Computed values

* Ca₂O₂Cl₂ [C2/m, #12], element: O, hole: whole: r2SCAN, with a whole hole O K-edge energy at the first inflection point (full core hole) 531.2 eV, O K-edge first-peak energy with a full core hole 531.5 eV, full-core-hole (FCH) O 1s photoabsorption cross section at the lowest-energy peak 3.500 Mb, O K-edge XAS energy at maximum intensity, E_max (FCH) 531.5 eV
* HgGa2S2 [P-6m2]: r2SCAN+rVV10 computed bandgap 1.3 eV
* V₂ZrCrO₆ [R3, #146]: DFT-r2SCAN average volume per atom 11 Å³ per atom
* Mo₂BaLi₂O₈ [C2/c, #15]: DFT-HSE06 computed smallest valence-to-conduction band separation at the same k-point 5.93 eV, computed band gap including spin-orbit coupling 5.87 eV
* PtBeS₂ [P4̄m2, #115], temperature: 300: Boltzmann equation in r2SCAN average lattice thermal conductivity at 300 K from the Boltzmann transport equation with r2SCAN 46.87 W/m·K, lowest directional κ_L at 300 K (r2SCAN) 17.09 W/m·K, r2SCAN anisotropy ratio (max/min) of the lattice thermal conductivity κ_L at 300 K 3.6, average frequency-normalised phonon broadening at 300 K at the r2SCAN level 0.3 %, wave-like tunneling fraction of the lattice thermal conductivity at 300 K from the Boltzmann transport equation with r2SCAN 0.11 %
* NaCl-type lutetium monosulfide: DFT-r2SCAN electrical resistivity of a square nanowire 8 nm wide at 300 K (r2SCAN) 33.4 micro-ohm cm
* TiBe₂O₄ [Cmce, #64]: DFT-r2SCAN theoretical density 3.69 g/cm^3, energy relative to the most stable decomposition products 169 meV/atom, cohesive energy per atom 6.34 eV atom⁻¹
* V2P2O7 [C2/c]: r2SCAN+U total magnetic moment per atom 0.0 μB per atom
* double perovskite MoMgBa₂O₆: r2SCAN+U average volume per atom 13 Å³ per atom
* Ga₂Cd₃Si₂As₄S₄ [P4̄, #81]: DFT-r2SCAN rigidity modulus 27 GPa, E 68 GPa
* AlTi₂C MAX phase: DFT-r2SCAN theoretical density 4.03 g/cm^3, energy relative to the most stable decomposition products -13 meV/atom, cohesive energy per atom 5.94 eV atom⁻¹, D(E_F) 0.31 per eV per atom [measured: density = 4.1 g/cm³ (211 MAX phase)]
* PtLaCa [P4/mmm, #123]: DFT-r2SCAN rigidity modulus 21 GPa, E 55 GPa
* Pd₂SeS₃ [P2₁, #4]: DFT-r2SCAN average volume per atom 21 Å³ per atom
* Nd3Th [Pm-3m]: r2SCAN with the coupling to phonons r2SCAN Sommerfeld coefficient 28.12 mJ/(mol K²)
* PdMgLiSi [F4̄3m, #216]: DFT-r2SCAN theoretical density 4.84 g/cm^3, cohesive energy per atom 3.53 eV atom⁻¹, D(E_F) 0.274 per eV per atom
* Cu₄HfSi₂ [P4₂/mnm, #136]: DFT-r2SCAN average volume per atom 13 Å³ per atom
* Al₈C₅S₂ [R3̄m, #166]: HSE06+D3 heat of formation -0.4 eV atom⁻¹
* MoZnGa2 [I4/mmm]: DFT-r2SCAN r2SCAN electron-phonon resistivity at 300 K in the lowest-resistivity direction 10.84 micro-ohm cm, resistivity ratio of the least conductive to the most conductive direction at the r2SCAN level 1.40, Ziman resistivity ρ_e-ph at T = 77 K (r²SCAN) 1.44 micro-ohm cm, phonon-limited (1/ρ)(dρ/dT) at T = 300 K from r2SCAN 0.387 % per K, Drude momentum relaxation time at T = 300 K calculated with r²SCAN 78.9 fs, plasma energy ħω_p (r2SCAN) 2.15 eV
* Be₄Ba₃Si₄B₄O₂₁ [Pmn2₁, #31]: DFT-r2SCAN total magnetic moment per atom 0.0 μB per atom
* SnPbPoTe [R3m, #160], temperature: 300, bands: hse06, doping: 20: Boltzmann transport with scattering in proportion to the density of states (r2SCAN's bands fitted to HSE06's, with spin-orbit coupling) thermopower at 300 K for electron doping of 10²⁰ cm⁻³ in the DOS scattering model -1 μV K⁻¹, Seebeck coefficient at 300 K and a hole concentration of 10²⁰ cm⁻³ (scattering rate proportional to the DOS) 12 μV K⁻¹
* Na5InP6O18 [P1]: r2SCAN+rVV10 total magnetic moment per atom 0.0 μB per atom
* nickel oxide [Fm3̄m, #225], temperature: 300: r2SCAN+U (remark: without scattering by spins) lattice thermal conductivity along the most conductive direction at 300 K (BTE, r2SCAN+U) 41.89 W/m·K, orientation-averaged κ_ph at 300 K with all elements monoisotopic (Boltzmann transport, r2SCAN with a Hubbard U correction) 43.57 W/m·K, lattice thermal conductivity along the a axis at 300 K from the Boltzmann transport equation with r2SCAN+U 41.89 W/m·K, lattice thermal conductivity along the b axis at 300 K (BTE, r2SCAN+U) 41.89 W/m·K, c-axis lattice thermal conductivity at 300 K from the Boltzmann transport equation with r2SCAN+U 41.89 W/m·K [measured: thermal conductivity = 20 W/(m K) (ceramic, 300 K, 11.5% porosity), thermal conductivity = 0.37 W/(cm K), or 37 W/(m K) (single crystal, 310 K)]
* Co₂YSi₂ [I4/mmm, #139]: DFT-PBEsol total magnetic moment per atom 0.0 μB per atom
* vanadium monoxide [Pmmn, #59], temperature: 300, mass of: V, mass: 24.3: Boltzmann equation in r2SCAN+U, with V's mass set to 24.3 (remark: without scattering by spins) Tr(κ_ph)/3 at T = 300 K from the phonon Boltzmann equation at the r2SCAN+U level, with one atomic species assigned a different mass 104.87 W/m·K, lattice thermal conductivity along the most conductive direction at 300 K from the Boltzmann transport equation (r2SCAN+U, atomic mass of one element changed) 128.15 W/m·K, κ_lat along the lowest-conductivity axis (T = 300 K, BTE, r²SCAN+U, mass of one atomic species changed) 88.94 W/m·K, κ_L,max/κ_L,min at 300 K with the mass of one element modified (r²SCAN+U, BTE) 1.44, average isotopically pure lattice thermal conductivity at 300 K (BTE, r2SCAN+U, atomic mass of one element modified) 105.23 W/m·K, lattice thermal conductivity along the a axis at 300 K from the Boltzmann transport equation using r²SCAN+U, with the mass of one element altered 128.15 W/m·K
* SrIr2O6 [P-31m], temperature: 300: Boltzmann equation in PET-OMat, on a structure that the potential relaxed and DFT didn't (remark: without scattering by spins) directionally averaged lattice contribution to the thermal conductivity at 300 K (MLFF + BTE) 7.06 W/m·K, highest principal lattice thermal conductivity at 300 K from the Peierls–Boltzmann equation with a machine-learned force field 9.18 W/m·K, phonon thermal conductivity κ_ph in the direction where it is lowest, from the Boltzmann equation with an ML potential at 300 K 2.81 W/m·K, ratio of largest to smallest principal lattice thermal conductivity at 300 K from the phonon Boltzmann equation with a machine-learnt potential 3.27, mean phonon thermal conductivity κ_ph at 300 K for isotopically pure material (Boltzmann transport, machine-learned force field) 7.08 W/m·K, κ_L along a at 300 K (MLIP, BTE) 9.18 W/m·K
* Be4SiAs2Se3 [I-4m2], temperature: 300: Boltzmann equation in PET-MAD, on a structure that the potential relaxed and DFT didn't wave-like tunneling fraction of κ_L at 300 K from the Boltzmann transport equation with a machine learning potential 0.20 %, four-phonon scattering fraction for heat-carrying phonons at 300 K (BTE, MLIP) 9.4 %, phonon mean free path at 50% cumulative lattice thermal conductivity at 300 K (BTE, machine-learning potential) 143.4 nm, κ_L along a at 300 K (MLIP, BTE) 84.00 W/m·K, lattice contribution to the thermal conductivity along b at 300 K (Boltzmann transport, ML interatomic potential) 84.00 W/m·K, lattice thermal conductivity κ_L in the c direction at 300 K from the phonon BTE with a machine learning interatomic potential 51.24 W/m·K
* TlTa3O8F2 [Cmmm]: DFT-HSE06 average volume per atom 14 Å³ per atom
* MgSr₂As₂ [Cmc2₁, #36]: HSEsol computed bandgap 1.8 eV
* Pd₅Co [Cmmm, #65]: DFT-r2SCAN theoretical density 11.29 g/cm^3, cohesive energy per atom 4.22 eV atom⁻¹, D(E_F) 0.79 per eV per atom
* BiLiTe₂ [Fd3̄m, #227]: r2SCAN+rVV10 heat of formation -0.6 eV atom⁻¹
* tantalum trisulfide [C2/m, #12]: r2SCAN+rVV10 heat of formation -1.0 eV atom⁻¹
* hafnium titanate [C2/c, #15]: MPB, on r2SCAN with the gap of HSE06 shortest wavelength with anomalous dispersion in a waveguide 567 nm